With transition-state theory on r²SCAN+rVV10, we obtain for the reaction O-H* + MoO2Cl2 → O-MoO2Cl* + HCl at a full inhibitor layer of ethanol (bound by EtOH + OH* → C2H5O* + H2O; 5.9 per nm²) on a-HfO2 (6.7 OH/nm²) (1.19 nm² cell, gas at 10 Pa) (remark: not checked against measurements; a surface atom is drawn up, over an unknown barrier; from a constrained structure, not a true saddle; one patch of a glass that a learned potential made; the true top may be higher; with estimated vibrations) a log10 of the first-order pre-exponential factor for reaction of the adsorbed species in s⁻¹ at 400 °C of 11.7 and a log k (base 10, k in s⁻¹) for the surface reaction from the adsorbed state at 400 °C of 4.8.

With HISS, we obtain for a regular O atom near the interface of amorphous SiO2 on amorphous InGaZnO4 (model 2) (2.9 Å into the amorphous SiO2 from interface 1, total charge +1, reaction: O-H → H on another O, sought towards the channel's middle) (remark: one path at one site in one model; may include a change elsewhere in the stack; not checked against measurements) a reaction energy, ΔE of -2.36 eV.

With r²SCAN-D4//ωB97X-D3(BJ), we obtain for the gas-phase dissociative electron attachment e⁻ + Mo(MeCp) → Mo⁻ + MeCp (remark: not checked against measurements) a 0 K thermochemical threshold energy of 1.65 eV.

With ωB97M(2) with measured sublimation enthalpies, we obtain for the reaction Ir(MeCp)(cod)(g) + 7 N2H4(g) → Ir(s) + 14 HCN(g) + 33/2 H2(g) (cod: 1,5-cyclooctadiene) (remark: the same calculation in ωB97M-V missed its lab check) a ΔH_rxn(298 K) of 11.75 eV.

Calculations on a Zn atom (bonded to 4 O at 1.91 to 2.05 Å) (the lower in coupling of 2 such) in amorphous Ga-Zn oxide (Ga:Zn = 1:5) (defect-free, quenched sample 2) with r²SCAN (remark: such values missed their lab check; a learned potential made the glass) yield a zinc-67 quadrupolar coupling C_Q of -18.5 MHz and a η (EFG) of 0.72.

Calculations on the gas-phase ligand exchange Ru(C2H5)Cp(CO)2 + AlCl3 → RuCpCl(CO)2 + Al(C2H5)Cl2 with ωB97M-V//ωB97X-D3(BJ) yield a κ_Eckart (highest TS, 100 °C) of 1, a κ_Eckart (highest TS, 200 °C) of 1, a κ_Eckart (highest TS, 300 °C) of 1 and a κ_Eckart (highest TS, 400 °C) of 1.

Calculations on a C atom (bonded to O and Mo, and to 2 Ta of the surface; one of 2 alike) of intact adsorbed Mo(CO)6 on distorted cubic TaN(100) without adsorbates (coverage 0.65 per nm²) with PBEsol ΔSCF on r²SCAN+rVV10 geometries (remark: not checked against measurements; the thin slab distorts; the surface is metastable, as it has a lower form; the slab is probably too thin, so it may be 0.4 eV off) yield a chemical shift ΔE_b of the C 1s photoelectron line after adding the work function of the surface without adsorbates, taking C attached to O and Mo in gas-phase Mo hexacarbonyl as zero of -5.31 eV.

Calculations on CH3NC(CH3)NCO adsorbed on the Cu(111) surface with detailed balance with unit sticking on r²SCAN+rVV10//rev-vdW-DF2 (remark: the same calculation in rev-vdW-DF2 missed its lab check on binding energies) yield a log10 of the desorption rate constant in s⁻¹ at 200 °C of 1.1, a log10 of the desorption rate constant in s⁻¹ at 300 °C of 4.1 and a log10 of the desorption rate constant in s⁻¹ at 400 °C of 6.2.

With ωB97M-V//r²SCAN+rVV10, we obtain for the reaction O-H* + RuCp2 → O-Ru(C5H5)* + CpH (RuCp2 = bis(cyclopentadienyl)ruthenium) at a full inhibitor layer of acetic acid (bound by AcOH + OH* → C2H3O2* + H2O; 3.4 per nm²) on a-SiO2 (4.1 OH/nm²) (1.45 nm² cell) (remark: not checked against measurements; one patch of a glass that a learned potential made; the slab has a lower form) a reaction energy from the separated reactants to the adsorbed products of 1.85 eV.

With r²SCAN+rVV10//rev-vdW-DF2, we obtain for the reaction Mo(CH2CHCHCH2)3(g) + 3/2 (CH3)3CNH2(g) → Mo(s) + 3/2 CH3C(CH2)CH3(g) + 3 CH3CHCH2(g) + 3/2 CH3CN(g) (remark: this method missed its lab check, putting depositions too far uphill) a ZPE-uncorrected reaction energy (electronic energies only) of 0.94 eV, a reaction free energy at 200 °C with each gas at 1 bar of -2.65 eV, a reaction free energy at 300 °C with each gas at 1 bar of -3.33 eV and a reaction free energy at 400 °C with each gas at 1 bar of -4.01 eV.

Calculations on the reaction C4H7O* + H2O → butanal + OH* at a full inhibitor layer of butanal (bound by butanal → C4H7O* + ½ H2; 3.8 per nm²) on bare Ru(0001) (1.57 nm² cell, gas at 10 Pa) with transition-state theory on optB88-vdW//r²SCAN+rVV10 (remark: r2SCAN+rVV10 missed its lab check on layers' densities and losses) yield a log10 of the reverse rate constant in s⁻¹ at 250 °C of 11.4 and a log10 of the reaction probability at 250 °C of -5.9.

Calculations on O on N's site next to a vacancy of Ga in wurtzite GaN (space group P63mc) (charge +1, spin 3/2, about Cs symmetry, nucleus: Ga with 4 N at 1.93 to 1.94 Å, 1.93 Å from the atom with the most spin, mean of 2 alike, the higher in isotropic coupling's size of 2 such) with PBEsol on HSE06 geometries (remark: a state with opposed spins is lower; the ground state is unsure) yield a ⁶⁹Ga quadrupolar coupling constant C_Q of 9.97 MHz and a Voronoi atomic spin population ρ of -0.001 electrons.

Calculations on Cu4Hf3Si4 (space group Immm, #71) (r2SCAN structure, axes a < b < c) with LAK + Boltzmann transport with a constant relaxation time (remark: the same calculation in r2SCAN missed its lab check on Hall coefficients for a constant mean free path) yield a weak-field ordinary Hall coefficient at 295 K with the magnetic field along the a axis of 0.189 ×10⁻¹⁰ m³/C, an ordinary Hall coefficient R_0 at 295 K in a weak field parallel to b (negative for electron-like carriers) of 3.52 ×10⁻¹⁰ m³/C, an ordinary weak-field Hall coefficient at 295 K with the field along the c axis (negative for electron-like carriers) of 7.23 ×10⁻¹⁰ m³/C and an ordinary Hall effect (OHE) coefficient averaged over orientations at 295 K (weak field, negative for electrons) of 3.65 ×10⁻¹⁰ m³/C.

Calculations on an O atom (bonded to 1 In, 1 Ga and 2 Zn at 1.85 to 2.14 Å) in amorphous InGaZnO4 (cooled at 3 K/ps) (defect-free, quenched sample 3) with LAK on r²SCAN geometries (remark: such values missed their lab check; a learned potential made the glass; the sign means little, as η is near 1) yield a ¹⁷O quadrupole coupling constant (C_Q) of 2.15 MHz.

With transition-state theory on optB88-vdW//r²SCAN+rVV10, we obtain for the reaction [C4H10O3P]H* + Hf(OtBu)4 → [C4H10O3P]Hf(OtBu)3* + tBuOH (Hf(OtBu)4 = tetrakis(tert-butoxo)hafnium) at a full inhibitor layer of butylphosphonic acid (bound by BuPO3H2 → PC4H10O3* + ½ H2; 5.4 per nm²), less one molecule per cell, on bare W(110) (1.48 nm² cell, gas at 10 Pa) (remark: not checked against measurements; a higher saddle may lie on the way; a product has no bond to the surface, and might desorb; an inhibitor lifts off the surface, over an unknown barrier; an unconfirmed saddle; the reference layer relaxed to a lower form; with estimated vibrations) a log10 of the net turnover frequency in s⁻¹ at 150 °C, neglecting competing reactions of -4.6, a log10 of the net turnover frequency in s⁻¹ at 250 °C, neglecting competing reactions of -5.1 and a log10 of the net turnover frequency in s⁻¹ at 350 °C, neglecting competing reactions of -5.4.

Calculations on CH2CH/t-MoSi2(112) (Si-terminated) with rev-vdW-DF2 yield an adsorbate net charge from Bader charge analysis of -0.68 e, a ΔΦ upon adsorption (1 adsorbate per 1.24 nm²) of -0.16 eV and a top harmonic vibrational frequency of the adsorbed species of 3092 cm-1.

With PBE0-D3(BJ)//ωB97X-D3(BJ), we obtain for the dissociative attachment process e + GaF2(NH2) → F⁻ + GaF(NH2) in the gas phase (remark: not checked against measurements) a 0 K thermochemical threshold energy of 2.02 eV.

Calculations on a surface Rh atom (bonded to 9 Rh, and to Si of the adsorbate; 0.1 Å above the adsorbate-free surface's top heavy atom; one of 3 alike) beside reacted SiCl2 (split into ClSi (on Rh) and Cl (on Rh)) on clean Rh(111) surface (coverage 1.01 per nm²) with r²SCAN+rVV10 (remark: other products may be lower) yield a minimum bond distance r_min(Rh–Rh) of 2.59 Å, a maximum Rh–Rh bond length of 2.82 Å and a surface–adsorbate Rh–Si bond length of 2.27 Å.

With r²SCAN+rVV10, we obtain for bis(ethylcyclopentadienyl)ruthenium adsorbed on a full inhibitor layer of ethanol (bound by EtOH → C2H5O* + ½ H2; 5.4 per nm²) on bare Co(0001) (1.47 nm² cell) a shortest H(molecule)–H(inhibitor) distance of 2.14 Å, a Ru height of the precursor above the pristine layer's top heavy atom of 4.2 Å and a Q_Bader(adsorbate) of 0.00 e.

Calculations on an O atom (bonded to 3 In; 2.98 Å from the defect) at interstitial H (charge -1; as H on metal; nearest metals Ga at 1.8 Å, In at 1.8 Å, In at 2.9 Å, Ga at 3.0 Å and Ga at 3.3 Å) in amorphous InGaO_x (In/Ga = 2/1) with HSE06 on r²SCAN geometries (remark: such values missed their lab check; a learned potential made the glass; usually not the lowest form at this charge; the sign means little, as η is near 1) yield a ¹⁷O quadrupole coupling constant (C_Q) of -2.88 MHz.

Calculations on gaseous RuBr(CO)3 (name: bromotricarbonylruthenium) with binary-encounter-Bethe (BEB) theory on Hartree-Fock orbitals with an ωB97M-V threshold (remark: not checked against measurements; Hartree-Fock's electronic state may differ from DFT's) yield an electron-impact TICS at 10 eV of 0.312 Å², an electron-impact TICS at 12 eV of 1.16 Å², an electron-impact TICS at 15 eV of 3.01 Å², an electron-impact TICS at 20 eV of 5.80 Å², an electron-impact TICS at 30 eV of 10.7 Å² and an electron-impact TICS at 50 eV of 15.0 Å².

Calculations on H2O adsorbed on bare anatase TiO2(101) (coverage 0.86 per nm², intact) with r²SCAN+rVV10 yield an E_ads (negative for stable adsorption) of -1.04 eV.

With scalar-relativistic CCSD(T), we obtain for a pair of neutral Si and Co atoms in vacuum (lowest electronic state found, head-on collision, by centre-of-mass energy) (remark: not checked against measurements) a minimum interatomic separation R_min in a collision at 1000 eV of 0.4537 Å and a minimum interatomic separation R_min in a collision at 3000 eV of 0.3005 Å.

With rev-vdW-DF2, we obtain for the band of the bend of H bonded to two Ge (mixed with the bend of GeH bonded to two Ge; the higher in wavenumber of 2 such; one mode per cell) at the reacting site after the step H* + H* → H2(g) (with both atoms from the first of two neighbouring top atoms that aren't dimerised (GeH-H and GeH-H); each site atom also has an outer H) on hydrogen-terminated Ge(001) 2×1 surface (2.6 nm² cell) (remark: the product may have lower forms) a vibrational frequency in the harmonic approximation of 700 cm-1.

With ωB97M-V//ωB97X-D3(BJ), we obtain for gaseous GaCl(OMe) (name: chloro(methoxo)gallium) (remark: not checked against measurements) an IP_vert of 8.87 eV, an adiabatic IE of 7.77 eV, a vertical EA of 2.03 eV, an electron affinity (adiabatic) of 2.74 eV and a vertical photodetachment energy of the anion of 3.34 eV.

Calculations on the Al_Si-Va_O associate in Si2N2O (space group Cmc2_1, #36) (charge +1, atom: Si with 3 N at 1.65 Å, 2.2 Å from the defect) with r²SCAN ΔSCF (remark: such values missed their lab check; the frozen core may make Si's shifts 10 to 20% too large) yield a Si 2p core-electron binding energy shift (ΔCEBE) relative to the pristine lattice of 1.24 eV, an initial-state Si 2p binding-energy shift with respect to the pristine crystal of 1.47 eV and a final-state contribution to the Si 2p core-level shift relative to the perfect crystal of -0.23 eV.

With GGA-PBEsol, we obtain for an oxygen vacancy in a stack of a-HfO2 between two Ti3AlC(001) electrodes (1.8 Å from the electrode's outer plane at interface 1, at a site bonded to 1 Al + 2 Hf, 7.2×10¹³ per cm²) (remark: one site in one model; not checked against measurements) a defect formation energy, E_F set by the metal electrode, μ from the total energy of the O2 molecule of 5.31 eV, an energy change on transferring O from this site to an interstitial site within the gate metal (negative if favorable) of 0.97 eV, an E_scav(O), this site → pre-existing V_C in the electrode (negative = exothermic) of -0.64 eV and a ΔE_seg of O from this site to the nearer interface (negative = favourable) of 0.56 eV.

Calculations on a C atom (bonded to 3 H and C; one of 2 alike) of intact adsorbed AlMe2(OiPr) on AlN(0001) with its top Al layer fully capped by NH2 and NH3 in a 3:1 ratio (coverage 1.00 per nm²) with PBEsol ΔSCF on r²SCAN+rVV10 geometries (remark: its lab check passed, but had no case like this; the slab has an unscreened polarization field; the slab's own field lowers the top's lines by roughly 0.55 eV against the substrate's) yield a C 1s core ionization energy (relative to the vacuum level of the surface with no adsorbate, calibrated using one experimental peak) of 288.82 eV.

With B2GP-PLYP-D3(BJ)//ωB97X-D3(BJ), we obtain for gaseous Rh(thd)⁻ (doublet, anion of: (2,2,6,6-tetramethyl-3,5-heptanedionato)rhodium) (remark: a ground state's spin is unsure) an E_elec(S = 3/2) − E_elec(S = 1/2) of -0.13 eV.

With ωB97M-V//ωB97X-D3(BJ), we obtain for gaseous Zn(OtBu)2 (name: bis(tert-butoxo)zinc) an O 2p character of the orbital vacated on vertical ionization of 73 %, a C 2p character of the orbital vacated on vertical ionization of 18 % and an RMS radius of the vertically ionized orbital of 1.5 Å.

With ωB97X-D3(BJ), we obtain for gaseous Ga(NH3) (name: amminegallium) a Hirshfeld partial charge on gallium of -0.18 e, a q_Hirshfeld(NH3) of 0.18 e, a Hirshfeld spin density on Ga of 0.95 and a Hirshfeld spin population on the NH3 ligand of 0.05.

Calculations on the gas-phase reaction PH2(hmds) → PH2 + hmds (hmds: bis(trimethylsilyl)amido) with a collision-limit estimate on r²SCAN-D4//PBE0-D3(BJ) (remark: not checked against measurements) yield an upper limit of log10 k∞ (k∞ in s⁻¹) at 200 °C of -13.5, an upper limit of log10 k∞ (k∞ in s⁻¹) at 300 °C of -7.8 and an upper limit of log10 k∞ (k∞ in s⁻¹) at 400 °C of -3.7.